Simulation summary

BSE on r2SCAN run on K2MoO4 (C2/m) finished: linear dichroism of the O K edge = 2.98 Mb, depth of the O K edge's first peak under the conduction band by the Bethe-Salpeter equation = 3.9 eV
BSE on r2SCAN run on BaSr5O6 (C2/m) finished: linear dichroism of the O K edge = 0.50 Mb, depth of the O K edge's first peak under the conduction band by the Bethe-Salpeter equation = -0.8 eV
BSE on r2SCAN run on monoclinic Y₂GeO₅ (C2/c) finished: linear dichroism of the O K edge = 1.64 Mb, depth of the O K edge's first peak under the conduction band by the Bethe-Salpeter equation = 0.4 eV
BSE on r2SCAN run on triclinic BaSrCeBiO₆ (P-1) finished: linear dichroism of the O K edge = 4.46 Mb, depth of the O K edge's first peak under the conduction band by the Bethe-Salpeter equation = 1.4 eV
BSE on r2SCAN run on tetragonal SrO₃ (P-42₁m) finished: linear dichroism of the O K edge = 4.41 Mb, depth of the O K edge's first peak under the conduction band by the Bethe-Salpeter equation = 4.2 eV
BSE on r2SCAN run on orthorhombic Ca₃Zr₂O₇ (Cmcm) finished: linear dichroism of the O K edge = 1.90 Mb, depth of the O K edge's first peak under the conduction band by the Bethe-Salpeter equation = 0.4 eV
BSE on r2SCAN run on monoclinic LaCO (C2/m) finished: linear dichroism of the O K edge = 1.03 Mb, depth of the O K edge's first peak under the conduction band by the Bethe-Salpeter equation = 0.4 eV
BSE on r2SCAN run on stetindite (CeSiO₄) finished: linear dichroism of the O K edge = 0.566 Mb, depth of the O K edge's first peak under the conduction band by the Bethe-Salpeter equation = 1.2 eV
BSE on r2SCAN run on monoclinic K₄Na₂TeO₆ (P2₁/c) finished: linear dichroism of the O K edge = 4.88 Mb, depth of the O K edge's first peak under the conduction band by the Bethe-Salpeter equation = 1.9 eV
BSE on r2SCAN run on monoclinic Na₂Y₂B₂TeO₁₀ (P2₁/c) finished: linear dichroism of the O K edge = 3.81 Mb, depth of the O K edge's first peak under the conduction band by the Bethe-Salpeter equation = 2.3 eV
BSE on r2SCAN run on triclinic Na₂H₄Te₂O₇ (P-1) finished: linear dichroism of the O K edge = 6.20 Mb, depth of the O K edge's first peak under the conduction band by the Bethe-Salpeter equation = 2.5 eV
BSE on r2SCAN run on monoclinic Rb₂TeO₃ (C2/m) finished: linear dichroism of the O K edge = 3.36 Mb, depth of the O K edge's first peak under the conduction band by the Bethe-Salpeter equation = 2.7 eV
BSE on r2SCAN run on β-Zn₃(PO₄)₂ finished: linear dichroism of the O K edge = 1.58 Mb, depth of the O K edge's first peak under the conduction band by the Bethe-Salpeter equation = -2.5 eV
BSE on r2SCAN run on trigonal GaSiO₃ (P-31m) finished: linear dichroism of the O K edge = 1.093 Mb, depth of the O K edge's first peak under the conduction band by the Bethe-Salpeter equation = 1.6 eV
BSE on r2SCAN run on monoclinic Sr₇W₄O₁₉ (C2/m) finished: linear dichroism of the O K edge = 1.42 Mb, depth of the O K edge's first peak under the conduction band by the Bethe-Salpeter equation = 0.9 eV
BSE on r2SCAN run on SrY2Si3O10 (P-1) finished: linear dichroism of the O K edge = 1.52 Mb, depth of the O K edge's first peak under the conduction band by the Bethe-Salpeter equation = 1.2 eV